Simulation summary

Calculations on Be2TeSe (Pna21) with r²SCAN+rVV10 yield a net magnetic moment μ of 0.00 μB/atom.
Calculations on orthorhombic Ge3 Se5 (#59) with r2SCAN yield a net magnetic moment μ of 0.00 μB/atom.
Calculations on Na3As (P63cm) with HSE06 yield a net magnetic moment μ of 0.00 μB/atom.
Calculations on tetragonal Ag2 Cu1 Nb1 Te4 (#111) with r²SCAN+rVV10 yield a net magnetic moment μ of 0.00 μB/atom.
Calculations on tetragonal Ag1 Ga1 Se4 Zn2 (#121) with r2SCAN yield a net magnetic moment μ of 0.00 μB/atom.
With r2SCAN, we obtain for hexagonal Mo2 N8 Si2 Ta3 (#194) a net magnetic moment μ of 0.00 μB/atom.
Calculations on double perovskite Sr₂NiIrO₆ (#14) with r²SCAN+U yield a net magnetic moment μ of 0.00 μB/atom.
Calculations on Ni17V12O48 (C2/m) with r²SCAN+U (remark: the magnetic order is undecided) yield a net magnetic moment μ of 0.42 μB/atom.
Calculations on GeSeS (P21/c) with r²SCAN+D4 yield a net magnetic moment μ of 0.00 μB/atom.
With r2SCAN, we obtain for trigonal Cr1 Li1 Te2 (#164) a net magnetic moment μ of 0.00 μB/atom.
Calculations on orthorhombic In2 O12 P3 Y1 (#74) with r2SCAN yield a net magnetic moment μ of 0.00 μB/atom.
With r²SCAN+rVV10, we obtain for Ta28AgTe4Se4 (Cmmm) a net magnetic moment μ of 0.00 μB/atom.
Calculations on trigonal Ca2 Gd1 O3 (#164) with r2SCAN yield a net magnetic moment μ of 0.00 μB/atom.
With r²SCAN+rVV10, we obtain for orthorhombic H1 O2 Tl1 (#31) a net magnetic moment μ of 0.00 μB/atom.
With r2SCAN, we obtain for monoclinic Hf4 Mg1 Mo1 N6 (#12) (remark: the magnetic order is undecided) a net magnetic moment μ of 0.01 μB/atom.
Calculations on hexagonal Li1 O1 Rb1 (#194) with HSE06 yield a net magnetic moment μ of 0.00 μB/atom.
Calculations on orthorhombic Ni1 Sn1 Tb1 (#62) with r2SCAN (remark: 4f moments left out) yield a net magnetic moment μ of 0.00 μB/atom.
With r2SCAN, we obtain for rhombohedral InSe (indium monoselenide) (#166) a net magnetic moment μ of 0.00 μB/atom.
Calculations on ThZr2 (P6/mmm) with r²SCAN+rVV10 yield a net magnetic moment μ of 0.00 μB/atom.
With PBEsol, we obtain for orthorhombic N3 Ti1 W1 (#63) a net magnetic moment μ of 0.00 μB/atom.
With r2SCAN, we obtain for tetragonal Ge2 Li2 Th1 (#129) a net magnetic moment μ of 0.00 μB/atom.
Calculations on tetragonal Cd2 Ge1 N4 Sn1 (#121) with r²SCAN+rVV10 yield a net magnetic moment μ of 0.00 μB/atom.
With r2SCAN, we obtain for alpha-magnesium pyrovanadate (#14) a net magnetic moment μ of 0.00 μB/atom.
With r2SCAN, we obtain for trigonal Mg₂As₂O₇ (magnesium pyroarsenate) (#147) a net magnetic moment μ of 0.00 μB/atom.
Calculations on monoclinic Ca3 Ge1 S4 Y2 (#8) with r2SCAN yield a net magnetic moment μ of 0.00 μB/atom.
With r²SCAN+rVV10, we obtain for orthorhombic Cu1 Na2 S4 V1 (#70) a net magnetic moment μ of 0.00 μB/atom.
Calculations on orthorhombic Mg2 Ni1 Sc1 (#63) with r2SCAN yield a net magnetic moment μ of 0.00 μB/atom.
Calculations on orthorhombic Cd1 Ge1 In2 P4 (#31) with HSE06 yield a net magnetic moment μ of 0.00 μB/atom.
With r²SCAN+U, we obtain for NiMo2O7 (P21) a net magnetic moment μ of 0.00 μB/atom.
Calculations on orthorhombic MnUO₄ (manganese uranate) (#60) with r2SCAN yield a net magnetic moment μ of 0.83 μB/atom.
Calculations on Be13C5N2 (Pnnm) with r2SCAN yield a net magnetic moment μ of 0.00 μB/atom.
Calculations on orthorhombic Mn2 N3 Ta1 (#36) with r2SCAN yield a net magnetic moment μ of 0.00 μB/atom.